{"formula": "Rh(CH₂CHCH₂)₃* dissociation to Rh(CH₂CHCH₂)₂(CH₂CHCH)* + H* on CO/Rh(211) with 7.3 CO species/nm²", "case": "A = 1.78 nm²", "xc": "optB88-vdW//rev-vdW-DF2", "remark": "the same calculation in rev-vdW-DF2 missed its lab check on clean surfaces' barriers; an adsorbed state may be short-lived; the barrier may be too high, as the path starts above the reactants' lowest state", "energy barrier for the surface reaction from the adsorbed initial state [eV]": 1.10}
{"formula": "short-circuited TiN(111)/Al₀.₆₇Sc₀.₃₃N(0001)/TiN(111) capacitor with a wurtzite film and Ti-terminated electrodes", "case": "8 cation planes thick, ordered alloy with zigzag chains of the rarer cation, rock-salt TiN strained to fit the film, abrupt single-domain model, with 1 N removed and 1 O added for each outermost cation at its top interface, polarized away from the top interface", "xc": "TASK on r2SCAN+rVV10 geometries", "remark": "the same calculation in HSE06 missed its lab check; the electrode is strained by up to 5.6%", "n-type Schottky barrier with polarisation pointing away from the interface [eV]": 1.40, "Φn (P pointing toward the interface) [eV]": 2.12, "EF − EV at the interface that the polarisation points away from [eV]": 2.65, "hole barrier Φh at the interface with positive bound polarization charge [eV]": 1.93}
{"formula": "monoclinic HfO₂", "case": "defect pair of substitutional Nb on the Hf site and substitutional Sc on the Hf site, minimum-energy configuration at every charge state", "xc": "HSE06", "remark": "the supercell may bias an open shell's anisotropy; not checked against measurements", "CTL (+1/0) referenced to the valence band edge, cell volume changed hydrostatically by -1.5% [eV]": 0.371, "CTL (+1/0) referenced to the valence band edge, cell volume changed hydrostatically by +1.5% [eV]": 0.401, "defect level E(+1/0) − Ev, (001) biaxial strain of -2% [eV]": 0.420, "defect level E(+1/0) − Ev, (001) biaxial strain of +2% [eV]": 0.403, "Fermi level above EV at which the stable charge state changes between +1 and 0, at -1% strain under uniaxial stress along [100] [eV]": 0.386, "Fermi level above EV at which the stable charge state changes between +1 and 0, at +1% strain under uniaxial stress along [100] [eV]": 0.381}
{"formula": "MoO₃ on Mo(321)", "case": "A = 1.11 nm²", "xc": "rev-vdW-DF2", "remark": "not checked against measurements; at best metastable in rev-vdW-DF2", "mean adsorption energy (per adsorbate, negative for favorable adsorption) at a surface density of 5.4 nm⁻² [eV]": -6.44}
{"formula": "ordered Hf₀.₅Zr₀.₅O₂", "sg": "Pc", "case": "defect pair of substitutional C on the O site and substitutional Ta on the Hf site, polar orthorhombic phase, Hf and Zr in alternate (001) planes, charge 0, spin 1/2, on the O site with 2 Hf and 1 Zr at a mean 2.11 Å, about C1 symmetry, nucleus: Zr with 6 O at 2.04 to 2.30 Å and 1 C at 2.26 Å, 2.26 Å from the atom with the most spin", "xc": "PBEsol on HSE06 geometries", "remark": "this charge is never the stable one", "spin density integrated over the atom's Voronoi cell [electrons]": 0.009}
{"formula": "Cl-doped amorphous Ga-Zn-O (one Cl_O, Ga:Zn = 1:5)", "case": "on a fourfold-coordinated O site with Zn neighbors at 1.82, 2.05, 2.12 and 2.18 Å in the defect-free host", "xc": "HSE06 (relaxed in HSE06)", "remark": "a learned potential made the glass; not checked against measurements; one site in one model; includes a lasting rearrangement of the glass", "Fermi level, counted upwards from the conduction band minimum, at which the ion takes two electrons and parts into a neutral O vacancy and a distant ion (charge +1) [eV]": 0.43}
{"formula": "amorphous oxide of Ga and Zn in the atomic ratio 5:1", "case": "O atom (bonded to 2 Ga and 1 Zn; 3.14 Å from the defect) at an O vacancy (charge +2; the missing O was bonded to 3 Ga; nearest metals Ga at 1.5 Å, Ga at 2.0 Å, Ga at 2.8 Å, Ga at 3.0 Å and Ga at 3.4 Å)", "xc": "r2SCAN", "remark": "not checked against measurements; a learned potential made the glass; without the cell's charged background, about 0.2 eV higher per unit of positive charge; with the core hole its sign may differ", "initial-state O 1s core-level binding energy shift relative to the O average in the defect-free film [eV]": -0.69, "initial-state O 1s core-level binding energy shift relative to the same atom in the defect-free structure [eV]": -0.45}
{"formula": "amorphous In-Ga-Zn oxide (In:Ga:Zn = 1:3:2)", "case": "O atom (bonded to 1 In and 3 Ga at 1.89 to 2.21 Å), defect-free, quenched sample 6", "xc": "LAK on r2SCAN geometries", "remark": "such values missed their lab check; a learned potential made the glass; the sign means little, as η is near 1", "¹⁷O C_Q [MHz]": 3.33}
{"formula": "the gas-phase oxygen transfer CuI + N2O → CuOI + N2", "xc": "transition-state theory with Eckart tunneling on ωB97M-V//ωB97X-D3(BJ)", "remark": "this method missed its lab check on rates; spin-contaminated; a lower saddle may exist; needs a change of spin, so may be far slower; a far lower saddle may exist", "log10 of the singlet-channel high-pressure limiting rate coefficient in cm³ molecule⁻¹ s⁻¹ at 100 °C": -28.3, "log10 of the singlet-channel high-pressure limiting rate coefficient in cm³ molecule⁻¹ s⁻¹ at 200 °C": -24.8, "log10 of the singlet-channel high-pressure limiting rate coefficient in cm³ molecule⁻¹ s⁻¹ at 300 °C": -22.6, "log10 of the singlet-channel high-pressure limiting rate coefficient in cm³ molecule⁻¹ s⁻¹ at 400 °C": -21.0}
{"formula": "the aqueous cleavage of the Si-N bond of Si(NH2)3-NH2 (a cluster model of silicon nitride) by OH⁻", "case": "2 further explicit waters, etchant at 1 mol/L, associative path", "xc": "ωB97M-V/C-PCM//B3LYP-D4", "remark": "this method missed its lab check; in ωB97M-V/SMD it lies below a neighboring minimum, so is no barrier from that side", "ΔG of TS2 vs. separated reactants (H transfer, 25 °C) [kJ mol⁻¹]": 40.8}
{"formula": "second transition state in the aqueous cleavage of the Hf-O bond of Hf(OH)3-OZr(OH)3 (a cluster model of doped or mixed HfO2) by H3PO4", "case": "3 further explicit waters, etchant at 1 mol/L, a path on which the metal first binds the new group; at this point: H transfer", "xc": "B3LYP-D4/C-PCM", "remark": "a structure keeps a stray imaginary mode", "imaginary frequency (absolute value) [cm-1]": 719}
{"formula": "a 4-layer stack of WSi2N4 in AbBcBbA CaAbAaC AbBcBbA BcCaCcB stacking", "case": "sites lettered from the bottom, anions in capitals", "xc": "rev-vdW-DF2", "remark": "not checked against measurements", "V_2 − V_1 (mean electrostatic potential at each layer's atoms, layers numbered from the bottom) [mV]": -132.2, "V_3 − V_2 (mean electrostatic potential at each layer's atoms, layers numbered from the bottom) [mV]": 136.3, "V_4 − V_3 (mean electrostatic potential at each layer's atoms, layers numbered from the bottom) [mV]": 135.6}
{"formula": "amorphous oxide of Ga and Zn in the atomic ratio 1:2", "case": "O atom (bonded to 1 Ga and 3 Zn; 3.74 Å from the defect) at interstitial H (charge -1; as H on metal; nearest metals Zn at 1.6 Å, Zn at 1.8 Å, Ga at 3.2 Å, Ga at 3.4 Å and Zn at 3.5 Å)", "xc": "r2SCAN", "remark": "not checked against measurements; a learned potential made the glass; usually not the lowest form at this charge; includes a lasting rearrangement of the glass; without the cell's charged background, about 0.2 eV higher per unit of positive charge; with the core hole its sign may differ", "initial-state O 1s core-level binding energy shift relative to the O average in the defect-free film [eV]": 0.09, "initial-state O 1s core-level binding energy shift relative to the same atom in the defect-free structure [eV]": -0.07}
{"formula": "added yttrium atom in amorphous silicon oxycarbide with 9% C and no H", "case": "charge state q = +1, lowest-energy site per supercell, averaged over supercells", "xc": "r2SCAN", "remark": "the glass is a bond-switching model", "QTAIM charge of Y [e]": 2.23, "total magnetisation [Bohr magnetons]": 0.0}
{"formula": "bare TiSi₂ (001) substrate (C54 phase)", "case": "surface Ti atom (bonded to 8 Si, and to Cl of the adsorbate; level with the adsorbate-free surface's top heavy atom; one of 3 alike) beside reacted SiMeCl3 (split into CH3Cl2Si (on Si and Ti) and Cl (on Ti)), at a coverage of 0.64/nm²", "xc": "PBEsol ΔSCF on r2SCAN+rVV10 geometries", "remark": "its lab check passed, but had no case like this; the thin slab distorts; the surface is metastable, as it has a lower form; its calibration, in a metal, may not carry over; other products may be lower", "BE(Ti 2p3/2) relative to the Fermi edge with single-line experimental calibration [eV]": 453.90}
{"formula": "amorphous In-Ga oxide (In:Ga = 1:1)", "case": "Ga atom (bonded to 4 O; to 5 O without the defect; 2.28 Å from the defect) at an O vacancy holding two H (charge +2; as one H on metal and a hydroxyl; the missing O was bonded to 2 In and 2 Ga; nearest metals Ga at 2.0 Å, In at 2.3 Å, Ga at 2.3 Å, In at 3.0 Å and In at 3.3 Å)", "xc": "r2SCAN", "remark": "not checked against measurements; a learned potential made the glass; without the cell's charged background, about 0.2 eV higher per unit of positive charge; with the core hole its sign may differ", "initial-state Ga 1s core-level binding energy shift relative to the Ga average in the defect-free film [eV]": 0.36, "initial-state Ga 1s core-level binding energy shift relative to the same atom in the defect-free structure [eV]": 0.27}
{"formula": "Zn on Hf's site near the interface of amorphous HfO2 on amorphous InGa3Zn2O8", "case": "1.7 Å into the amorphous HfO2 from interface 1, at a site bonded to 6 O", "xc": "HSE06", "remark": "one site in one model; shallow levels aren't counted", "stable charge state at the VBM of amorphous InGa₃Zn₂O₈ [e]": 0.00, "stable charge q with the Fermi energy at the amorphous InGa₃Zn₂O₈ conduction-band edge [e]": -2}
{"formula": "surface reaction Ru(C₆H₆)* + O* → Ru* + cyclo[CH(O)CHCHCHCHCH]* at the Ru(101̄1) facet", "xc": "harmonic transition-state theory on rev-vdW-DF2", "remark": "this method missed its lab check on barriers; an adsorbate's ring lies on the surface, and has nearly left its metal; the saddle is only one stage's, and another may be higher; DFT didn't follow the whole path", "common logarithm of the rate constant of the forward reaction in s⁻¹ per site, at 200 °C and unit coverages": -11.6, "common logarithm of the rate constant of the forward reaction in s⁻¹ per site, at 300 °C and unit coverages": -7.2, "common logarithm of the rate constant of the forward reaction in s⁻¹ per site, at 400 °C and unit coverages": -4.1}
{"formula": "beta-Ga₂O₃", "case": "defect pair of substitutional Mg on the Ga site and substitutional Mg on the Ga site, charge 0, spin 1, on the Ga site with 4 O at a mean 1.84 Å and the Ga site with 6 O at a mean 2.00 Å, about C1 symmetry, nucleus: Mg with 4 O at 1.87 to 1.99 Å, part of the defect, 1.97 Å from the atom with the most spin", "xc": "PBEsol on HSE06 geometries", "²⁵Mg quadrupolar coupling constant CQ [MHz]": -14.7, "spin density integrated over the atom's Voronoi cell [electrons]": -0.005}
{"formula": "zinc-blende SiC", "case": "substitutional F on the C site, defect charge +2, spin moment 1 μB, 1×10²⁰ defects per cm³, phonon-electron scattering not included", "xc": "r2SCAN + T-matrix and Boltzmann transport", "remark": "this method missed its lab check on dopants that give free carriers; the defect's scattering is probably a little low; leaves out scattering by the defect's spin or reorientation; may not be converged in the phonon mesh; rough, as an atom is too loosely held to be harmonic", "lattice thermal conductivity κL at 300 K including only the force-constant perturbation of the defect [W m-1 K-1]": 158}
{"formula": "gas-phase formation of VO(HCOO)Cl₂ and HCl from VOCl₃ and HCOOH by protonolysis", "xc": "ωB97X-D3(BJ)", "length of the first reactant's vanadium–chlorine bond undergoing reaction [Å]": 2.12, "MBO(V–Cl) for the reacting bond in the first reactant": 1.12, "q_Hirshfeld(V) in the first reactant [e]": 0.45, "second reactant's reacting H–O bond length [Å]": 0.97, "H–O Mayer bond order in the second reactant (reacting bond)": 0.95}
{"formula": "NbP", "sg": "I4₁md", "case": "freestanding 1.09-nm-thick (112)-oriented thin film, 10-atomic-layer slab, asymmetric termination, ordered N adsorption on the Nb-terminated top side at a coverage of 3.4 × 10¹⁴ atoms/cm²", "xc": "r2SCAN", "remark": "magnetic here, unlike the bulk, perhaps spuriously", "perpendicular offset Δz of N above the highest-lying atom of the film [Å]": 0.99, "shortest N(ads)–P interatomic distance [Å]": 1.72, "shortest N(ads)–Nb interatomic distance [Å]": 2.06}
{"formula": "VN", "sg": "P6̄m2", "case": "vacancy-assisted Rh migration, on the N sublattice, in a pair with one N vacancy", "xc": "r2SCAN", "Bader charge on Rh at the saddle point [e]": -0.83, "magnetic moment of Rh at the transition state [Bohr magnetons]": 0, "transition-state relaxation volume [Å³]": 17.6, "closest Rh-V contact in the saddle-point configuration [Å]": 2.15, "closest Rh-N contact in the saddle-point configuration [Å]": 2.28}
{"formula": "Ge at the Mo/SiO₂ coincidence phase boundary, (110) plane of Mo against the O-terminated (0001) plane of α-quartz SiO₂", "case": "solute coverage 1 atom per 1.19 nm², 17:6 coincidence cell, 4.7° rotation, SiO₂ strained -0.9% and -4.3%", "xc": "RPBE", "remark": "not checked against measurements; an idealized interface, with no sites tried inside the SiO2; the partner has distorted", "impurity segregation energy from substitutional solution in bulk molybdenum, energetically most favourable site (negative if bound) [eV]": -0.67}
{"formula": "bare Au(111)", "case": "ordered monolayer of the amine C12H27N (R-NH2 → RNH2*, R = dodecyl)", "xc": "r2SCAN+rVV10 on rev-vdW-DF2 geometries", "remark": "not checked against measurements; without the herringbone reconstruction; a small difference, which magnifies errors; at one density or more, not every molecule is bonded to the surface", "reaction energy per additional molecule as coverage goes from 4.58 to 5.49 nm⁻² (negative if favourable) [eV]": -2.4}
{"formula": "a-GeS₂", "case": "reaction Ge-S + HCl → Ge-Cl + H-S of one molecule with one Ge-S bond, TS for attack on Ge with 2 S ligands, at one bond of length 2.34 Å selected for a low transition state, leaving S attached to 2 Ge at 83° relative to the bond", "xc": "r2SCAN+rVV10", "remark": "a learned potential made the glass", "imaginary normal-mode frequency with the remainder of the glass matrix immobilized [cm-1]": 385, "Ge–S distance for the scissile bond (attacked to departing atom) [Å]": 2.51, "internuclear distance r between the attacked germanium and the chlorine of the attacking molecule [Å]": 2.65, "internuclear distance r from the transferred H to the Cl of the attacking molecule [Å]": 1.56, "distance between the leaving S and the transferred H [Å]": 1.62}
{"formula": "O_i point defect near the interface of a-Al₂O₃ on a-In₃GaZn₂O₈", "case": "in the amorphous In₃GaZn₂O₈ layer, 2.8 Å away from interface 1, +2 state bound to 1 In + 1 O + 1 Zn, -2 state to 1 Al + 2 In + 1 Zn", "xc": "TASK", "remark": "one site in one model; a metastable level in HSE06; the glass itself may hold the carrier; not converged with the cell's size; its depth differs with its charge; the same calculation in HSE06 missed its lab check", "E(0/-1) − EV, with EV of amorphous In₃GaZn₂O₈ [eV]": 1.12}
{"formula": "amorphous phase of InGaZnO₄ (3 K/ps quench)", "case": "O atom (bonded to 1 In, 1 Ga and 1 Zn; 2.83 Å from the defect) at an O vacancy with one H 2.2 Å away (charge -1; as H on metal; the missing O was bonded to 2 Ga and 1 Zn; the metals nearest to the vacant site are Ga at 1.6 Å, Ga at 1.6 Å, Zn at 2.1 Å, Ga at 3.2 Å and Zn at 3.4 Å)", "xc": "HSE06 on r2SCAN geometries", "remark": "such values missed their lab check; a learned potential made the glass; metals trap two of the electrons, and in HSE06 such forms are almost never as stable as charge +1", "¹⁷O C_Q [MHz]": -4.97}
{"formula": "gaseous PdF(acac)⁺", "case": "doublet, cation of: (acetylacetonato)fluoropalladium", "xc": "ωB97X-D3(BJ)", "Hirshfeld charge on Pd [e]": 0.82, "Hirshfeld charge on F [e]": -0.35, "net Hirshfeld charge on the acetylacetonato ligand [e]": 0.53, "Hirshfeld spin population ρ_spin(Pd)": 0.03, "Hirshfeld spin population ρ_spin(F)": 0.00, "sum of Hirshfeld atomic spin populations over the acac ligand": 0.97}
{"formula": "hydrogenated amorphous silicon carbide (a-SiC:H, 42 at.% H, Si₄₀C₄₄H₆₀ cell)", "case": "reaction Si-C + CH3OH → Si-OCH3 + H-C of one molecule with one Si-C bond, lowest of all such bonds tested", "xc": "PBE0-D3(BJ) on r2SCAN+rVV10 geometries", "remark": "the same calculation in r2SCAN+rVV10 missed its lab check on reaction energies; the glass is a bond-switching model", "reaction energy relative to the gas-phase molecule and the pristine glass (negative = exothermic) [eV]": -1.65}
{"formula": "amorphous In-Ga-Zn oxide (In:Ga:Zn = 2:3:1)", "case": "O atom (bonded to 1 In and 2 Ga at 1.81 to 2.11 Å), defect-free, quenched sample 6", "xc": "LAK on r2SCAN geometries", "remark": "such values missed their lab check; a learned potential made the glass", "¹⁷O C_Q [MHz]": 4.04}
{"formula": "amorphous indium gallium zinc oxide with an atomic ratio of In:Ga:Zn = 1:4:1", "case": "O atom (bonded to 1 In and 2 Ga at 1.84 to 2.19 Å), quenched structure 4, no defects", "xc": "LAK on r2SCAN geometries", "remark": "such values missed their lab check; a learned potential made the glass", "¹⁷O C_Q [MHz]": 4.47}